First-principles data

[PET-MAD-S 1.6 (machine-learned potential)] TiAgGa in P4/nmm: E_form = -0.17 eV per atom
[HSE06 hybrid DFT] CdHgZn3S3Te2 in Cm: E_form = -0.65 eV per atom
[DFT (PBEsol)] BaCaZnSb2 in Cmc2_1: E_form = -0.88 eV per atom
[HSE06 hybrid DFT] Cd2Zn3S2Se3 in R3m: E_form = -0.83 eV per atom
[HSE06 hybrid DFT] Cu2AlInSeSTe2 in P1: E_form = -0.58 eV per atom
[DFT (PBEsol)] Hg5S2Se2Te in I-4m2: E_form = -0.18 eV per atom
[r2SCAN+rVV10] Ca3GeO5 in P-43m: E_form = -2.81 eV per atom
[HSE06 hybrid DFT] YAlO2S in P4mm: E_form = -2.95 eV per atom
[HSE06 hybrid DFT] Ta3B2S in P63/mmc (remark: doubtful: it includes the strain energy of another functional's geometry): E_form = -0.87 eV per atom
[PET-MAD-S 1.6 (machine-learned potential)] AgInZrTe3 in P21/m: E_form = -0.64 eV per atom
[optPBE-vdW] Rb2Li4PSb in Pmm2: E_form = -0.60 eV per atom
[HSE06 hybrid DFT] MgNiCu in Imma (remark: doubtful: it includes the strain energy of another functional's geometry): E_form = -0.11 eV per atom